Q: What does r2SCAN+rVV10 give for Be4TeS3 (Pm)?
A: The lowest optical phonon at the zone centre (negative if imaginary) is 102.5 cm⁻¹.

Q: What does r²SCAN give for Ca2CN2F2 (#164)?
A: The lowest optical phonon at the zone centre (negative if imaginary) is 105.2 cm⁻¹, the mean lattice thermal conductivity at 300 K is 8.169 W/(m K), the lattice thermal conductivity across the c axis at 300 K is 9.730 W/(m K), the lattice thermal conductivity along the c axis at 300 K is 5.046 W/(m K) and the mean lattice thermal conductivity at 300 K with a single isotope of each element is 8.227 W/(m K).

Q: What does PET-MAD-S 1.6 (machine-learned potential) give for ordered InSi0.25Ge0.75P (#8)?
A: The lowest optical phonon at the zone centre (negative if imaginary) is 49.98 cm⁻¹.

Task: estimate the GGA-PBEsol result for AuZn5 (#189) (-1% biaxial strain in the (0001) plane).
Answer: lowest optical phonon at the zone centre (negative if imaginary) 82.45 cm⁻¹

Task: estimate the HSE result for ordered MnIn0.5Al0.5 (#123) (on the lattice of Mn2InGa) (remark: doubtful).
Answer: lowest optical phonon at the zone centre (negative if imaginary) 87.60 cm⁻¹

Q: What does r2SCAN+D3(BJ) give for HfNbSe2Te2 (P-3m1)?
A: The lowest optical phonon at the zone centre (negative if imaginary) is 25.18 cm⁻¹.

Q: What does MACE-MPA-0 (machine-learned potential) give for La2BCl (R-3m)?
A: The lowest optical phonon at the zone centre (negative if imaginary) is 79.07 cm⁻¹.

Task: estimate the HSE result for ZrCu2Pb2 (#139) (on the lattice of ZrCu2Ge2).
Answer: lowest optical phonon at the zone centre (negative if imaginary) -61.02 cm⁻¹

Task: estimate the optB88-vdW result for Cu2O (Fm-3m).
Answer: lowest optical phonon at the zone centre (negative if imaginary) -318.1 cm⁻¹

Task: estimate the HSE12 result for AcSCl (#216) (+1% biaxial strain in the (111) plane, other dimensions held).
Answer: lowest optical phonon at the zone centre (negative if imaginary) 144.3 cm⁻¹

Q: What does MACE-MPA-0 (machine-learned potential) give for AlYZn4 (#191)?
A: The lowest optical phonon at the zone centre (negative if imaginary) is 74.82 cm⁻¹.

Q: What does GGA-PBEsol give for LaMoN3 (#26) (-0.8% uniaxial strain along [010])?
A: The lowest optical phonon at the zone centre (negative if imaginary) is -167.1 cm⁻¹.

Task: estimate the r²SCAN result for IrRhPt10 (C2/m) (+3% biaxial strain in the (001) plane).
Answer: lowest optical phonon at the zone centre (negative if imaginary) 75.89 cm⁻¹

Q: What does r²SCAN give for monoclinic Cu2SiS3 (+3.6% uniaxial strain along [001])?
A: The lowest optical phonon at the zone centre (negative if imaginary) is 73.14 cm⁻¹.

Task: estimate the r²SCAN result for Cs2Pb2I2Cl3Br (Amm2) (+3.6% shear strain between [100] and [001]).
Answer: lowest optical phonon at the zone centre (negative if imaginary) 11.71 cm⁻¹

Q: What does vdW-DF-cx give for PtAl5 (P-3m1)?
A: The lowest optical phonon at the zone centre (negative if imaginary) is 70.63 cm⁻¹.

Task: estimate the PET-MAD-S 1.6+D3(BJ) (machine-learned potential) result for beta-PbO2 (#136) (+0.5% biaxial strain in the (110) plane).
Answer: lowest optical phonon at the zone centre (negative if imaginary) 29.33 cm⁻¹

Q: What does HSE give for Ti3NbCN3 (#99)?
A: The lowest optical phonon at the zone centre (negative if imaginary) is 168.2 cm⁻¹.

Q: What does GGA-PBEsol give for MgAl2SnO6 (R3)?
A: The lowest optical phonon at the zone centre (negative if imaginary) is 215.3 cm⁻¹, the mean electronic relative permittivity is 3.717, the long-wavelength refractive index (mean over directions) is 1.928 and the birefringence (extraordinary less ordinary index) is -0.044.

Q: What does r²SCAN give for Sr2OTe (P4/nmm)?
A: The lowest optical phonon at the zone centre (negative if imaginary) is 49.45 cm⁻¹, the mean electronic relative permittivity is 4.744, the long-wavelength refractive index (mean over directions) is 2.178 and the birefringence (extraordinary less ordinary index) is -0.084.

Q: What does PET-OMAD-S (machine-learned potential) give for ordered Mg0.25Zn0.75S0.5Se0.5 (#156) (on the lattice of CdZn3S2Se2)?
A: The lowest optical phonon at the zone centre (negative if imaginary) is 42.60 cm⁻¹.

Task: estimate the r²SCAN result for RbCu3SSe (#156) (on the lattice of CsCu3SSe).
Answer: lowest optical phonon at the zone centre (negative if imaginary) 53.05 cm⁻¹, mean electronic relative permittivity 4.702 and long-wavelength refractive index (mean over directions) 2.168

Task: estimate the GGA-PBEsol result for Ba2NF (R-3m) (at 2 GPa).
Answer: lowest optical phonon at the zone centre (negative if imaginary) 32.72 cm⁻¹

Q: What does MACE-MPA-0 (machine-learned potential) give for HfPt2Cu (#123)?
A: The lowest optical phonon at the zone centre (negative if imaginary) is 105.2 cm⁻¹.